DFT results

Task: estimate the PET-OMAD-S (machine-learned potential) result for WTiO4 in #65 (under 4 GPa).
Answer: mean atomic volume 10.6 Å^3/atom